First-principles data

[PET-OMat-S (machine-learned potential)] Ga5 P1 Sb4 [R3m]: lowest optical phonon frequency at Γ (imaginary shown as negative) = 33.57 cm^-1